Simulation summary

TiN (100) contact on K3OI (110) by r2SCAN+rVV10 with HSE06 band edges (remark: this method failed a lab check: a barrier's change between two metals on one substrate) -> barrier height Φ_Bn 1.70 eV, barrier height Φ_Bp 0.65 eV